Relaxed structures from a DFT study of S on O's site in In2O3 (Ia-3)

They can include metastable forms, forms that only their symmetry keeps from distorting, and reference structures, such as a clean host or a free molecule. Many lattices were held, and may come from another functional. Learned potentials proposed many of the starting structures, and made any amorphous part.

A supercell with the defect (32 In, 47 O and 1 S atoms), relaxed in HSE06:
80
Lattice="0 10.157 0 0 0 -10.157 -10.157 0 0" pbc="T T T"
In -2.535 2.189 -10.128
In -7.576 2.894 -10.126
In 0 5.082 -10.144
In -7.602 7.951 -10.149
In -10.144 10.106 -10.115
O -6.483 1.336 -9.173
O -3.676 3.737 -9.189
O -8.729 6.418 -9.192
O -1.433 8.811 -9.175
O -0.951 1.409 -8.812
O -9.17 3.651 -8.822
O -4.113 6.517 -8.838
O -6.05 8.742 -8.814
O -3.734 0.97 -8.726
O -6.402 4.119 -8.737
O -1.34 6.081 -8.745
O -8.803 9.172 -8.709
In -5.096 2.529 -7.975
In -0.006 7.632 -7.973
In -2.902 5.103 -7.656
In -7.279 0.013 -7.602
In -7.936 5.083 -7.641
In -2.194 10.142 -7.621
In -0.004 2.554 -7.282
In -5.077 7.625 -7.281
O -1.367 4.123 -6.6
O -8.832 0.987 -6.481
O -4.176 3.683 -6.46
O -6.416 6.067 -6.508
O -9.138 6.565 -6.466
O -3.748 9.188 -6.505
O -6.065 1.433 -6.41
O -0.968 8.729 -6.41
O -1.455 1.319 -6.095
O -8.712 3.767 -6.099
O -3.661 6.422 -6.066
O -6.505 8.825 -6.054
In -2.706 2.81 -5.235
In -10.142 5.219 -5.23
In -0.009 0.017 -5.058
In -7.647 2.207 -5.054
In -5.101 5.101 -5.073
In -7.598 7.291 -5.07
In -2.551 7.978 -5.085
In -5.102 10.147 -5.072
O -3.694 1.32 -4.122
O -6.536 3.746 -4.103
O -1.427 6.457 -4.133
O -8.739 8.8 -4.112
S -0.862 3.481 -3.799
O -9.126 1.342 -3.668
O -3.792 4.118 -3.676
O -8.809 6.07 -3.679
O -6.052 6.516 -3.734
O -4.106 8.732 -3.735
O -6.405 0.971 -3.642
O -1.343 9.207 -3.647
In -5.087 2.543 -2.884
In -0.001 7.616 -2.89
In -2.877 0.012 -2.539
In -7.294 5.077 -2.546
In -2.236 5.102 -2.52
In -7.929 10.107 -2.543
In -5.076 7.621 -2.198
In -10.047 2.408 -1.947
O -1.33 0.91 -1.35
O -8.778 4.094 -1.368
O -3.744 6.06 -1.426
O -0.982 6.503 -1.351
O -6.402 9.173 -1.414
O -4.089 1.425 -1.344
O -6.04 3.654 -1.342
O -9.172 8.707 -1.33
O -6.5 6.413 -0.98
O -3.649 8.818 -0.975
O -8.649 1.268 -0.868
O -1.411 3.729 -0.885
In -5.078 5.078 -0.014
In -2.536 7.284 -0.009
In -5.066 10.155 0.001

A supercell with the defect (32 In, 47 O and 1 S atoms), relaxed in PBEsol:
80
Lattice="0 10.157 0 0 0 -10.157 -10.157 0 0" pbc="T T T"
In -5.065 10.155 -10.156
In -2.534 2.186 -10.128
In -7.577 2.897 -10.126
In -0.001 5.082 -10.144
In -7.602 7.953 -10.147
In -10.143 10.105 -10.116
O -6.485 1.336 -9.177
O -3.675 3.733 -9.194
O -8.732 6.42 -9.195
O -1.434 8.809 -9.178
O -0.946 1.41 -8.813
O -9.175 3.652 -8.821
O -4.119 6.518 -8.839
O -6.047 8.745 -8.81
O -3.733 0.967 -8.726
O -6.401 4.123 -8.737
O -1.342 6.076 -8.745
O -8.8 9.173 -8.709
In -5.096 2.527 -7.978
In -0.007 7.632 -7.975
In -2.909 5.104 -7.658
In -7.277 0.013 -7.6
In -7.938 5.085 -7.641
In -2.19 10.144 -7.62
In -0.005 2.555 -7.278
In -5.076 7.626 -7.277
O -1.374 4.126 -6.595
O -8.83 0.986 -6.481
O -4.186 3.693 -6.465
O -6.418 6.066 -6.505
O -9.134 6.569 -6.468
O -3.746 9.194 -6.502
O -6.062 1.435 -6.409
O -0.964 8.732 -6.41
O -1.451 1.324 -6.092
O -8.716 3.768 -6.095
O -3.661 6.425 -6.061
O -6.504 8.824 -6.05
In -2.708 2.821 -5.239
In -10.149 5.222 -5.233
In -0.01 0.021 -5.057
In -7.648 2.206 -5.054
In -5.101 5.104 -5.071
In -7.598 7.289 -5.067
In -2.55 7.981 -5.083
In -5.102 10.148 -5.071
O -3.691 1.322 -4.124
O -6.531 3.745 -4.107
O -1.43 6.452 -4.133
O -8.743 8.801 -4.116
S -0.85 3.47 -3.809
O -9.13 1.347 -3.665
O -3.784 4.118 -3.68
O -8.811 6.064 -3.68
O -6.051 6.515 -3.728
O -4.111 8.733 -3.732
O -6.408 0.97 -3.643
O -1.345 9.207 -3.647
In -5.086 2.544 -2.887
In -0.001 7.615 -2.892
In -2.881 0.012 -2.54
In -7.293 5.076 -2.546
In -2.225 5.091 -2.523
In -7.93 10.105 -2.543
In -5.074 7.619 -2.193
In -10.047 2.406 -1.944
O -1.334 0.905 -1.352
O -8.78 4.097 -1.369
O -3.739 6.053 -1.427
O -0.976 6.499 -1.352
O -6.402 9.174 -1.411
O -4.092 1.425 -1.345
O -6.039 3.655 -1.345
O -9.175 8.706 -1.332
O -6.5 6.414 -0.977
O -3.649 8.817 -0.972
O -8.641 1.26 -0.864
O -1.41 3.725 -0.892
In -5.077 5.077 -0.015
In -2.536 7.279 -0.011

A supercell with the defect (32 In, 47 O and 1 S atoms), relaxed in RPBE:
80
Lattice="0 10.157 0 0 0 -10.157 -10.157 0 0" pbc="T T T"
In -5.064 10.155 -10.155
In -2.533 2.184 -10.128
In -7.576 2.898 -10.127
In -0.001 5.082 -10.145
In -7.599 7.954 -10.145
In -10.142 10.102 -10.117
O -6.494 1.33 -9.179
O -3.663 3.739 -9.199
O -8.722 6.413 -9.2
O -1.446 8.812 -9.184
O -0.94 1.419 -8.819
O -9.179 3.639 -8.827
O -4.125 6.531 -8.847
O -6.042 8.737 -8.815
O -3.737 0.963 -8.714
O -6.395 4.128 -8.728
O -1.338 6.07 -8.734
O -8.805 9.177 -8.696
In -5.096 2.527 -7.98
In -0.009 7.631 -7.977
In -2.914 5.108 -7.659
In -7.277 0.015 -7.599
In -7.939 5.085 -7.641
In -2.188 10.141 -7.621
In -0.005 2.555 -7.274
In -5.076 7.629 -7.276
O -1.372 4.129 -6.605
O -8.836 0.981 -6.489
O -4.196 3.691 -6.463
O -6.412 6.063 -6.516
O -9.136 6.58 -6.464
O -3.753 9.201 -6.512
O -6.058 1.45 -6.4
O -0.959 8.72 -6.402
O -1.461 1.318 -6.087
O -8.707 3.775 -6.088
O -3.649 6.423 -6.056
O -6.516 8.831 -6.045
In -2.708 2.826 -5.241
In -0.002 5.224 -5.235
In -0.012 0.022 -5.054
In -7.65 2.208 -5.051
In -5.1 5.108 -5.069
In -7.599 7.287 -5.067
In -2.552 7.985 -5.081
In -5.104 10.149 -5.07
O -3.678 1.318 -4.127
O -6.538 3.753 -4.112
O -1.445 6.444 -4.134
O -8.734 8.806 -4.121
S -0.839 3.451 -3.821
O -9.132 1.354 -3.663
O -3.784 4.122 -3.672
O -8.821 6.055 -3.672
O -6.048 6.527 -3.732
O -4.116 8.724 -3.737
O -6.402 0.967 -3.63
O -1.339 9.209 -3.635
In -5.084 2.545 -2.889
In -0.002 7.614 -2.893
In -2.883 0.015 -2.541
In -7.293 5.078 -2.547
In -2.216 5.081 -2.528
In -7.93 10.102 -2.542
In -5.071 7.618 -2.19
In -10.044 2.407 -1.941
O -1.328 0.9 -1.363
O -8.785 4.102 -1.381
O -3.741 6.045 -1.442
O -6.394 9.178 -1.42
O -4.096 1.438 -1.338
O -6.036 3.644 -1.341
O -0.969 6.505 -1.347
O -9.178 8.692 -1.325
O -6.51 6.408 -0.973
O -3.636 8.823 -0.969
O -8.627 1.251 -0.859
O -1.422 3.732 -0.896
In -5.075 5.077 -0.019
In -2.535 7.274 -0.016
